{"formula": "gas-phase reaction WF4Cl2 → WF4Cl + Cl", "xc": "a collision-limit estimate on r²SCAN-D4//PBE0-D3(BJ)", "remark": "not checked against measurements", "log10 of the upper-bound first-order rate constant (s⁻¹) in the high-pressure limit at 200 °C": -17.7, "log10 of the upper-bound first-order rate constant (s⁻¹) in the high-pressure limit at 300 °C": -11.5, "log10 of the upper-bound first-order rate constant (s⁻¹) in the high-pressure limit at 400 °C": -7.1}
{"formula": "the gas-phase reaction B(SiCl3)Cl2 → BCl2 + SiCl3", "xc": "a collision-limit estimate on PBE0-D3(BJ)", "remark": "not checked against measurements", "log10 of the upper-bound first-order rate constant (s⁻¹) in the high-pressure limit at 200 °C": -20.0, "log10 of the upper-bound first-order rate constant (s⁻¹) in the high-pressure limit at 300 °C": -13.2, "log10 of the upper-bound first-order rate constant (s⁻¹) in the high-pressure limit at 400 °C": -8.5}
{"formula": "gas-phase reaction Co(vtms)(CO)2(NO) → Co(vtms)(CO)(NO) + CO", "case": "vtms: vinyltrimethylsilane", "xc": "a collision-limit estimate on ωB97M-V//PBE0-D3(BJ)", "remark": "not checked against measurements; the functionals disagree widely; spin-contaminated", "log10 of the upper-bound first-order rate constant (s⁻¹) in the high-pressure limit at 200 °C": 9.6, "log10 of the upper-bound first-order rate constant (s⁻¹) in the high-pressure limit at 300 °C": 11.1, "log10 of the upper-bound first-order rate constant (s⁻¹) in the high-pressure limit at 400 °C": 12.1}
{"formula": "gas-phase reaction Rh(iPr-amd)(chd) → Rh(iPr-amd) + chd", "case": "chd: 1,3-cyclohexadiene, iPr-amd: N,N'-diisopropylacetamidinato", "xc": "a collision-limit estimate on ωB97M(2)//PBE0-D3(BJ)", "remark": "not checked against measurements; a ground state's spin is unsure", "log10 of the upper-bound first-order rate constant (s⁻¹) in the high-pressure limit at 200 °C": -18.0, "log10 of the upper-bound first-order rate constant (s⁻¹) in the high-pressure limit at 300 °C": -11.3, "log10 of the upper-bound first-order rate constant (s⁻¹) in the high-pressure limit at 400 °C": -6.6}
{"formula": "gas-phase reaction WCl5(NEt2) → WCl5 + NEt2", "xc": "a collision-limit estimate on PBE0-D3(BJ)", "remark": "not checked against measurements; spin-orbit coupling is treated only roughly", "log10 of the upper-bound first-order rate constant (s⁻¹) in the high-pressure limit at 200 °C": -1.1, "log10 of the upper-bound first-order rate constant (s⁻¹) in the high-pressure limit at 300 °C": 2.5, "log10 of the upper-bound first-order rate constant (s⁻¹) in the high-pressure limit at 400 °C": 5.1}
{"formula": "gas-phase reaction Ru(CO)4(PEt3) → Ru(CO)4 + PEt3", "xc": "a collision-limit estimate on ωB97M-V//PBE0-D3(BJ)", "remark": "not checked against measurements", "log10 of the upper-bound first-order rate constant (s⁻¹) in the high-pressure limit at 200 °C": -1.6, "log10 of the upper-bound first-order rate constant (s⁻¹) in the high-pressure limit at 300 °C": 2.2, "log10 of the upper-bound first-order rate constant (s⁻¹) in the high-pressure limit at 400 °C": 4.8}
{"formula": "gas-phase reaction La(OEt)3 → La(OEt)2 + OEt", "xc": "a collision-limit estimate on CCSD(T)//PBE0-D3(BJ)", "remark": "not checked against measurements", "log10 of the upper-bound first-order rate constant (s⁻¹) in the high-pressure limit at 200 °C": -30.6, "log10 of the upper-bound first-order rate constant (s⁻¹) in the high-pressure limit at 300 °C": -22.0, "log10 of the upper-bound first-order rate constant (s⁻¹) in the high-pressure limit at 400 °C": -15.8}
{"formula": "gas-phase reaction [InMe2(OtBu)]2 → 2 InMe2(OtBu)", "xc": "a collision-limit estimate on ωB97M(2)//PBE0-D3(BJ)", "remark": "not checked against measurements", "log10 of the upper-bound first-order rate constant (s⁻¹) in the high-pressure limit at 200 °C": -3.3, "log10 of the upper-bound first-order rate constant (s⁻¹) in the high-pressure limit at 300 °C": 0.9, "log10 of the upper-bound first-order rate constant (s⁻¹) in the high-pressure limit at 400 °C": 3.8}
{"formula": "gas-phase reaction WF2 → WF + F", "xc": "a collision-limit estimate on ωB97M-V//PBE0-D3(BJ)", "remark": "not checked against measurements; spin-orbit coupling is treated only roughly; a ground state's spin is unsure", "log10 of the upper-bound first-order rate constant (s⁻¹) in the high-pressure limit at 200 °C": -49.8, "log10 of the upper-bound first-order rate constant (s⁻¹) in the high-pressure limit at 300 °C": -38.0, "log10 of the upper-bound first-order rate constant (s⁻¹) in the high-pressure limit at 400 °C": -29.7}
{"formula": "gas-phase reaction NbCl5(NMe3) → NbCl5 + NMe3", "xc": "a collision-limit estimate on CCSD(T)//PBE0-D3(BJ)", "remark": "not checked against measurements", "log10 of the upper-bound first-order rate constant (s⁻¹) in the high-pressure limit at 200 °C": 8.1, "log10 of the upper-bound first-order rate constant (s⁻¹) in the high-pressure limit at 300 °C": 10.0, "log10 of the upper-bound first-order rate constant (s⁻¹) in the high-pressure limit at 400 °C": 11.3}
{"formula": "gas-phase reaction [Ga(SH)3]2 → 2 Ga(SH)3", "xc": "a collision-limit estimate on PBE0-D3(BJ)", "remark": "not checked against measurements", "log10 of the upper-bound first-order rate constant (s⁻¹) in the high-pressure limit at 200 °C": 7.5, "log10 of the upper-bound first-order rate constant (s⁻¹) in the high-pressure limit at 300 °C": 9.4, "log10 of the upper-bound first-order rate constant (s⁻¹) in the high-pressure limit at 400 °C": 10.8}
{"formula": "gas-phase reaction Pd(MeCp)2 → Pd(MeCp) + MeCp", "xc": "a collision-limit estimate on ωB97M-V//PBE0-D3(BJ)", "remark": "not checked against measurements; unsure, as CCSD(T) disagrees; a ground state's spin is unsure", "log10 of the upper-bound first-order rate constant (s⁻¹) in the high-pressure limit at 200 °C": -4.3, "log10 of the upper-bound first-order rate constant (s⁻¹) in the high-pressure limit at 300 °C": 0.0, "log10 of the upper-bound first-order rate constant (s⁻¹) in the high-pressure limit at 400 °C": 3.0}
{"formula": "gas-phase reaction TiCp(NH2)3 → TiCp(NH2)2 + NH2", "xc": "a collision-limit estimate on r²SCAN-D4//PBE0-D3(BJ)", "remark": "not checked against measurements", "log10 of the upper-bound first-order rate constant (s⁻¹) in the high-pressure limit at 200 °C": -15.8, "log10 of the upper-bound first-order rate constant (s⁻¹) in the high-pressure limit at 300 °C": -9.7, "log10 of the upper-bound first-order rate constant (s⁻¹) in the high-pressure limit at 400 °C": -5.4}
{"formula": "gas-phase reaction SF6 → SF5 + F", "xc": "a collision-limit estimate on ωB97M(2)//PBE0-D3(BJ)", "remark": "not checked against measurements", "log10 of the upper-bound first-order rate constant (s⁻¹) in the high-pressure limit at 200 °C": -28.0, "log10 of the upper-bound first-order rate constant (s⁻¹) in the high-pressure limit at 300 °C": -19.8, "log10 of the upper-bound first-order rate constant (s⁻¹) in the high-pressure limit at 400 °C": -14.0}
{"formula": "the gas-phase reaction GaMe2Cl → GaMeCl + Me", "xc": "a collision-limit estimate on ωB97M(2)//PBE0-D3(BJ)", "remark": "not checked against measurements", "log10 of the upper-bound first-order rate constant (s⁻¹) in the high-pressure limit at 200 °C": -16.9, "log10 of the upper-bound first-order rate constant (s⁻¹) in the high-pressure limit at 300 °C": -10.7, "log10 of the upper-bound first-order rate constant (s⁻¹) in the high-pressure limit at 400 °C": -6.4}
{"formula": "the gas-phase reaction AlMe2Cl → AlMeCl + Me", "xc": "a collision-limit estimate on PBE0-D3(BJ)", "remark": "not checked against measurements", "log10 of the upper-bound first-order rate constant (s⁻¹) in the high-pressure limit at 200 °C": -18.7, "log10 of the upper-bound first-order rate constant (s⁻¹) in the high-pressure limit at 300 °C": -12.3, "log10 of the upper-bound first-order rate constant (s⁻¹) in the high-pressure limit at 400 °C": -7.8}
{"formula": "gas-phase reaction SnF(OH)3 → SnF(OH)2 + OH", "xc": "a collision-limit estimate on r²SCAN-D4//PBE0-D3(BJ)", "remark": "not checked against measurements", "log10 of the upper-bound first-order rate constant (s⁻¹) in the high-pressure limit at 200 °C": -20.5, "log10 of the upper-bound first-order rate constant (s⁻¹) in the high-pressure limit at 300 °C": -13.9, "log10 of the upper-bound first-order rate constant (s⁻¹) in the high-pressure limit at 400 °C": -9.2}
{"formula": "gas-phase reaction ZnMe(NEt2) → ZnMe + NEt2", "xc": "a collision-limit estimate on ωB97M(2)//PBE0-D3(BJ)", "remark": "not checked against measurements", "log10 of the upper-bound first-order rate constant (s⁻¹) in the high-pressure limit at 200 °C": -15.6, "log10 of the upper-bound first-order rate constant (s⁻¹) in the high-pressure limit at 300 °C": -9.6, "log10 of the upper-bound first-order rate constant (s⁻¹) in the high-pressure limit at 400 °C": -5.4}
{"formula": "the gas-phase reaction ZrCl2 → ZrCl + Cl", "xc": "a collision-limit estimate on ωB97M(2)//PBE0-D3(BJ)", "remark": "not checked against measurements; a ground state's spin is unsure; spin-orbit coupling is treated only roughly", "log10 of the upper-bound first-order rate constant (s⁻¹) in the high-pressure limit at 200 °C": -42.4, "log10 of the upper-bound first-order rate constant (s⁻¹) in the high-pressure limit at 300 °C": -32.3, "log10 of the upper-bound first-order rate constant (s⁻¹) in the high-pressure limit at 400 °C": -25.1}
{"formula": "gas-phase reaction Ba(dmae)2 → Ba(dmae) + dmae", "case": "dmae: 2-dimethylaminoethoxo", "xc": "a collision-limit estimate on ωB97M(2)//PBE0-D3(BJ)", "remark": "not checked against measurements", "log10 of the upper-bound first-order rate constant (s⁻¹) in the high-pressure limit at 200 °C": -26.2, "log10 of the upper-bound first-order rate constant (s⁻¹) in the high-pressure limit at 300 °C": -17.9, "log10 of the upper-bound first-order rate constant (s⁻¹) in the high-pressure limit at 400 °C": -12.0}
{"formula": "gas-phase reaction Sn(NH2)(NMe2)3 → Sn(NMe2)3 + NH2", "xc": "a collision-limit estimate on ωB97M-V//PBE0-D3(BJ)", "remark": "not checked against measurements", "log10 of the upper-bound first-order rate constant (s⁻¹) in the high-pressure limit at 200 °C": -14.5, "log10 of the upper-bound first-order rate constant (s⁻¹) in the high-pressure limit at 300 °C": -8.8, "log10 of the upper-bound first-order rate constant (s⁻¹) in the high-pressure limit at 400 °C": -4.8}
{"formula": "the gas-phase reaction WCl5(NH3) → WCl5 + NH3", "xc": "a collision-limit estimate on ωB97M(2)//PBE0-D3(BJ)", "remark": "not checked against measurements; spin-orbit coupling is treated only roughly", "log10 of the upper-bound first-order rate constant (s⁻¹) in the high-pressure limit at 200 °C": 4.0, "log10 of the upper-bound first-order rate constant (s⁻¹) in the high-pressure limit at 300 °C": 6.3, "log10 of the upper-bound first-order rate constant (s⁻¹) in the high-pressure limit at 400 °C": 7.8}
{"formula": "gas-phase reaction TaCl4(OMe) → TaCl3(OMe) + Cl", "xc": "a collision-limit estimate on r²SCAN-D4//PBE0-D3(BJ)", "remark": "not checked against measurements", "log10 of the upper-bound first-order rate constant (s⁻¹) in the high-pressure limit at 200 °C": -25.5, "log10 of the upper-bound first-order rate constant (s⁻¹) in the high-pressure limit at 300 °C": -18.1, "log10 of the upper-bound first-order rate constant (s⁻¹) in the high-pressure limit at 400 °C": -12.8}
{"formula": "the gas-phase reaction Mo(OiPr)4 → Mo(OiPr)3 + OiPr", "xc": "a collision-limit estimate on ωB97M(2)//PBE0-D3(BJ)", "remark": "not checked against measurements; a ground state's spin is unsure", "log10 of the upper-bound first-order rate constant (s⁻¹) in the high-pressure limit at 200 °C": -16.9, "log10 of the upper-bound first-order rate constant (s⁻¹) in the high-pressure limit at 300 °C": -10.3, "log10 of the upper-bound first-order rate constant (s⁻¹) in the high-pressure limit at 400 °C": -5.7}